Computed values

When the (11-20) surface plane of Ti₂PdN (R-3m, rhombohedral) (4.4 Å film) is calculated with HSE06, the vacuum work function is 3.58 eV. We ran rVV10 on a sheet of Sn3Se4 (R-3m) (2 layers) and found that its vacuum work function is 5.40 eV. We ran HSE06 on the (1 1 0) surface plane of TiPtCuAl (F-43m, cubic) (4.3 Å film) and found that its vacuum work function is 4.56 eV. When the (1 0 1) surface plane of Zr₅Mo (P4/mmm, tetragonal) (6.4 Å film) is calculated with LDA, the vacuum work function is 3.63 eV. When the (001) surface of Ti6CO2 (Pnnm) (8.9 Å film) is calculated with GGA-PBEsol, the vacuum work function is 3.19 eV. When the (1 1 0) surface plane of ZrInSn₂ (P4/mmm, tetragonal) (5.5 Å film) is calculated with mBEEF, the vacuum work function is 4.41 eV. When the (1 1 0) surface plane of SrHfPd₂ (P4/mmm, tetragonal) (7.2 Å film) is calculated with GGA-PBEsol, the vacuum work function is 3.02 eV. We ran GGA-PBEsol on a S substitutional on Te (STe) in a sheet of Zr₃Se₄Te₂ (16.7% S) and found that its vacuum work function is 5.17 eV. We ran r2SCAN+D3(BJ) on the (0 0 1) surface plane of Pd₃Au₈ (C2/m, monoclinic) (9.9 Å film) and found that its vacuum work function is 5.15 eV. When the (10-10) surface of ZrTaAlC (P63mc) (5.5 Å film) is calculated with GGA-PBEsol, the vacuum work function is 4.26 eV. When the (0 0 1) surface plane of Pt₂GaSi (P2₁/m, monoclinic) (6.2 Å film) is calculated with MS1, the vacuum work function is 3.90 eV. We ran HSE06 on the (1 1 0) surface plane of Pd₅Ag₄Zn (P4/mmm, tetragonal) (4.0 Å film) and found that its vacuum work function is 4.55 eV.